First-principles data

crystal; space group; method; remark; result
TaNbAsN; Pc, monoclinic; PET-OMAD-S (machine-learned potential); -; "shear modulus (VRH average) 69.99 GPa; polycrystalline Young's modulus (Hill) 180.0 GPa; νH 0.286; longitudinal sound velocity vl (polycrystalline) 4.968 km/s; polycrystalline transverse sound velocity 2.720 km/s; Debye temperature from elastic constants 358.9 K"
CuAu-ordered InCuS2; P-4m2; PET-OMAD-S (machine-learned potential); -; "shear modulus (VRH average) 23.34 GPa; polycrystalline Young's modulus (Hill) 63.28 GPa; highest Γ-point phonon frequency of the simulation cell 311.3 cm⁻¹; νH 0.355; longitudinal sound velocity vl (polycrystalline) 4.633 km/s; polycrystalline transverse sound velocity 2.195 km/s"
K2PbSnBi2; P3m1; PET-OMat-S (machine-learned potential); -; "shear modulus (VRH average) 9.88 GPa; polycrystalline Young's modulus (Hill) 25.07 GPa; elastic stiffness coefficient c11 34.28 GPa; elastic stiffness coefficient c12 12.98 GPa; elastic stiffness coefficient c13 11.15 GPa; elastic stiffness coefficient c33 25.45 GPa"
TiIrCo4; F-43m; MACE-MPA-0 (machine-learned potential); -; "shear modulus (VRH average) 89.98 GPa; polycrystalline Young's modulus (Hill) 236.0 GPa; elastic stiffness coefficient c11 325.8 GPa; elastic stiffness coefficient c12 150.5 GPa; elastic stiffness coefficient c44 91.58 GPa; νH 0.312"
Y2InTaO7; Ama2; MACE-MPA-0 (machine-learned potential); -; "shear modulus (VRH average) 50.49 GPa; polycrystalline Young's modulus (Hill) 134.2 GPa; νH 0.329; longitudinal sound velocity vl (polycrystalline) 5.485 km/s; polycrystalline transverse sound velocity 2.767 km/s; Debye temperature from elastic constants 388.8 K"
Ni4AuAl3; P4/mmm; PET-OMat-S (machine-learned potential); -; "shear modulus (VRH average) 50.83 GPa; polycrystalline Young's modulus (Hill) 137.7 GPa; elastic stiffness coefficient c11 181.0 GPa; elastic stiffness coefficient c12 143.4 GPa; elastic stiffness coefficient c13 149.4 GPa; elastic stiffness coefficient c33 179.5 GPa"
NaNbN2; R-3m; DFT-PBEsol; -; "shear modulus (VRH average) 99.41 GPa; polycrystalline Young's modulus (Hill) 241.2 GPa; elastic stiffness coefficient c11 413.3 GPa; elastic stiffness coefficient c12 82.98 GPa; elastic stiffness coefficient c13 39.48 GPa"
RbCrTeS; Cm, monoclinic; PET-OMat-S (machine-learned potential); -; "shear modulus (VRH average) 18.97 GPa; polycrystalline Young's modulus (Hill) 48.89 GPa; highest Γ-point phonon frequency of the simulation cell 278.8 cm⁻¹; RbCrS2–RbCrTe2 mixing energy (R3m endmembers as reference) 51.44 meV/atom; νH 0.288; longitudinal sound velocity vl (polycrystalline) 3.727 km/s"
Ti3Bi2; R-3m; PET-OMat-S (machine-learned potential); -; "shear modulus (VRH average) 34.03 GPa; polycrystalline Young's modulus (Hill) 88.90 GPa; elastic stiffness coefficient c11 122.9 GPa; elastic stiffness coefficient c12 63.32 GPa; elastic stiffness coefficient c13 50.01 GPa; elastic stiffness coefficient c33 116.7 GPa"
InAlSe3; Cc, monoclinic; PET-MAD-S 1.6 (machine-learned potential); -; "shear modulus (VRH average) 17.66 GPa; polycrystalline Young's modulus (Hill) 43.63 GPa; νH 0.235; longitudinal sound velocity vl (polycrystalline) 3.353 km/s; polycrystalline transverse sound velocity 1.972 km/s; Debye temperature from elastic constants 215.1 K"
BaInGeH; P3m1, trigonal; PET-OMAD-S (machine-learned potential); -; "shear modulus (VRH average) 27.88 GPa; polycrystalline Young's modulus (Hill) 67.66 GPa; elastic stiffness coefficient c11 95.30 GPa; elastic stiffness coefficient c12 27.85 GPa; elastic stiffness coefficient c13 22.30 GPa; elastic stiffness coefficient c33 44.49 GPa"
Hg3S2Se; Cmc21, orthorhombic; PET-OMat-S+D3(BJ) (machine-learned potential); -; "shear modulus (VRH average) 14.08 GPa; polycrystalline Young's modulus (Hill) 38.76 GPa; νH 0.376; longitudinal sound velocity vl (polycrystalline) 3.054 km/s; polycrystalline transverse sound velocity 1.361 km/s; Debye temperature from elastic constants 152.2 K"
Nb6IrSn; Pm-3, cubic; PET-MAD-S 1.6 (machine-learned potential); -; "shear modulus (VRH average) 60.02 GPa; polycrystalline Young's modulus (Hill) 159.0 GPa; elastic stiffness coefficient c11 258.4 GPa; elastic stiffness coefficient c12 97.77 GPa; elastic stiffness coefficient c44 49.31 GPa; νH 0.325"
Ca2SnS3; Immm; PET-OMAD-S (machine-learned potential); -; "shear modulus (VRH average) 33.93 GPa; polycrystalline Young's modulus (Hill) 85.47 GPa; highest Γ-point phonon frequency of the simulation cell 245.2 cm⁻¹; νH 0.260; longitudinal sound velocity vl (polycrystalline) 5.426 km/s; polycrystalline transverse sound velocity 3.092 km/s"
NiZnGe; Imma, orthorhombic; PET-OMat-S (machine-learned potential); -; "shear modulus (VRH average) 41.03 GPa; polycrystalline Young's modulus (Hill) 108.3 GPa; νH 0.320; longitudinal sound velocity vl (polycrystalline) 4.680 km/s; polycrystalline transverse sound velocity 2.407 km/s; Debye temperature from elastic constants 322.7 K"
Y2GaAlC; P4/mmm, tetragonal; PET-OMat-S (machine-learned potential); -; "shear modulus (VRH average) 66.56 GPa; polycrystalline Young's modulus (Hill) 159.3 GPa; elastic stiffness coefficient c11 184.6 GPa; elastic stiffness coefficient c12 26.41 GPa; elastic stiffness coefficient c13 39.83 GPa; elastic stiffness coefficient c33 210.1 GPa"
iron orthoniobate (FeNbO4); Cmmm, orthorhombic; MACE-MPA-0 (machine-learned potential); not the ground state; "shear modulus (VRH average) 85.90 GPa; polycrystalline Young's modulus (Hill) 225.0 GPa; νH 0.310; longitudinal sound velocity vl (polycrystalline) 7.816 km/s; polycrystalline transverse sound velocity 4.104 km/s; Debye temperature from elastic constants 604.6 K"
Co3Ni5; P2/m, monoclinic; EAM (force field); -; "shear modulus (VRH average) 76.59 GPa; polycrystalline Young's modulus (Hill) 201.1 GPa; νH 0.313; longitudinal sound velocity vl (polycrystalline) 5.629 km/s; polycrystalline transverse sound velocity 2.937 km/s; Debye temperature from elastic constants 440.0 K"
ordered EuS0.25Te0.75; C2/m, monoclinic; MACE-MPA-0 (machine-learned potential); -; "shear modulus (VRH average) 26.04 GPa; polycrystalline Young's modulus (Hill) 64.45 GPa; νH 0.238; longitudinal sound velocity vl (polycrystalline) 3.392 km/s; polycrystalline transverse sound velocity 1.990 km/s; Debye temperature from elastic constants 206.3 K"
Ag4SiGeS6; Cm, monoclinic; PET-OMat-S (machine-learned potential); -; "shear modulus (VRH average) 15.46 GPa; polycrystalline Young's modulus (Hill) 42.18 GPa; νH 0.364; longitudinal sound velocity vl (polycrystalline) 4.014 km/s; polycrystalline transverse sound velocity 1.855 km/s; Debye temperature from elastic constants 220.9 K"
NiNbVO6; P1, triclinic; SevenNet-l3i5 (machine-learned potential); doubtful; "shear modulus (VRH average) 38.61 GPa; polycrystalline Young's modulus (Hill) 101.7 GPa; νH 0.317; longitudinal sound velocity vl (polycrystalline) 5.623 km/s; polycrystalline transverse sound velocity 2.913 km/s; Debye temperature from elastic constants 422.8 K"
RhIr2Mg3; P4/mmm, tetragonal; MACE-MPA-0 (machine-learned potential); -; "shear modulus (VRH average) 62.61 GPa; polycrystalline Young's modulus (Hill) 161.9 GPa; elastic stiffness coefficient c11 186.5 GPa; elastic stiffness coefficient c12 102.5 GPa; elastic stiffness coefficient c13 102.4 GPa; elastic stiffness coefficient c33 183.9 GPa"
ordered Hg0.75Zn0.25S; R3m, rhombohedral; DFT-PBEsol; -; "shear modulus (VRH average) 18.07 GPa; polycrystalline Young's modulus (Hill) 49.49 GPa; elastic stiffness coefficient c11 87.92 GPa; elastic stiffness coefficient c12 47.36 GPa; elastic stiffness coefficient c13 47.57 GPa; elastic stiffness coefficient c33 108.8 GPa"
Cu3AuN; Pm-3m, cubic; PET-OMAD-S (machine-learned potential); -; "shear modulus (VRH average) 52.99 GPa; polycrystalline Young's modulus (Hill) 143.7 GPa; elastic stiffness coefficient c11 252.7 GPa; elastic stiffness coefficient c12 122.4 GPa; elastic stiffness coefficient c44 46.14 GPa; νH 0.356"